Calculated properties

We ran DFT (PBEsol) on Ca<sub>2</sub>(PF<sub>6</sub>)<sub>2</sub>ClF in #2 and found that its Ce³⁺ 5d relaxed excited-state energy is 4.31 eV.